Crystal & Symmetry & Case & Functional & Result \\
\hline
monoclinic ordered Mg$_{0.25}$Cd$_{0.375}$Hg$_{0.375}$O & Pm & - & r²SCAN & calculated E$_g$ (direct) 0.298 eV \\
rhombohedral ZrTi$_4$V$_2$N$_7$ & R3m & ε$_{biax}$ = +2% in the (0001) plane & GFN1-xTB (tight binding) & V/N 9.1 Å^3/atom \\
Ni5CoSn2 & Amm2 & at 5 GPa & MACE-MPA-0 (machine-learned potential) & V/N 12.6 Å^3/atom \\
rhombohedral ordered Sn$_{0.125}$Ge$_{0.125}$Si$_{0.75}$ & R3m & - & GGA-PBE & formation energy per atom 0.08 eV/atom \\